Simulation summary

formula  space group  case  experimental value  functional  remark  result
Al1 In4 P5  No. 160  (11-20) surface, 8.2 Å film  -  PBEsol  -  ionization potential 5.4 eV
Mo1 Nb1 Se8 W2  No. 25  -  -  r2SCAN  doubtful: it includes the strain energy of another functional's geometry  energy of mixing from NbW3Se8 and NbMo3Se8 in the Pmm2 structure 1.324 meV/atom
SnMoS4  P-6m2  -  -  LDA  -  calculated gap between filled and empty levels 0.035 eV
rutile titanium dioxide  No. 136  (001) surface, 4.4 Å film  TiO2 (rutile, P42/mnm): mean surface energy = 2.2 J/m² (surface enthalpy)  PBE  doubtful: it includes the strain energy of another functional's geometry  surface energy 1.9 J/m2